DFT-HSE06 gives Cs2Cr2O7 (C2/m) a computed minimum direct energy gap of 3.98 eV. DFT-HSE06 gives Os1 P1 S1 (P2₁/c, monoclinic) a computed minimum direct energy gap of 2.49 eV. DFT-HSE06 gives Cl4 O2 Rb2 U1 (C2/m, monoclinic) a computed minimum direct energy gap of 4.12 eV. DFT-HSE06 gives Dion–Jacobson layered perovskite RbSr₂Ta₃O₁₀ a computed minimum direct energy gap of 3.99 eV, a D_calc of 6.76 g/cm³ and an energy relative to competing phases of 5 meV per atom.